Task: estimate the LAK on r2SCAN geometries result for an O atom (bonded to 2 In and 1 Zn; to 2 In, 1 Ga and 1 Zn without the defect; 3.63 Å from the defect) at an O vacancy holding one H (charge -1; as H on metal; the missing O was bonded to 2 Ga and 1 Zn; nearest metals Zn at 1.5 Å, Ga at 1.7 Å, Ga at 2.1 Å, In at 3.3 Å and In at 3.8 Å) in amorphous InGaZnO4 of low density (5.24 g/cm³) (remark: such values missed their lab check; a learned potential made the glass; metals trap two of the electrons, and in HSE06 such forms are almost never as stable as charge +1).
Answer: quadrupole coupling C_Q of ¹⁷O 2.99 MHz